Computed values

The (F_O–V_Ti) defect complex in rutile titanium dioxide (charge -3, atom: F with 2 Ti at 1.95 to 2.02 Å, part of the defect) was studied in r2SCAN, where its F Bader charge q (ground state) equals -0.73 e.